SrO2, (100) film, about 10 Å thick by HSE06 => calculated minimum direct energy gap 4.036 eV
MgZnS2 (Pmc21), (010) surface, 6.8 Å film by r²SCAN => calculated minimum direct energy gap 3.489 eV
Ba2AuN (R-3m), (11-20) surface, 6.0 Å film by HSE12s+SOC => calculated minimum direct energy gap 0.897 eV
(100) orthorhombic K2O4PTl surface (No. 44), 5.7 Å film by LDA (remark: doubtful) => calculated minimum direct energy gap 3.422 eV
(11-20) wurtsalt N2ZnZr surface (No. 156), 4.9 Å film by HISS => calculated minimum direct energy gap 3.348 eV
(100) orthorhombic N3WY surface (No. 40), 7.5 Å film by LDA => calculated minimum direct energy gap 2.326 eV
(10-10) β2-F6Na2Th surface, 20.7 Å film by HSE06 => calculated minimum direct energy gap 8.640 eV
Zr2N2O (I4/mmm) by HISS => calculated minimum direct energy gap 3.719 eV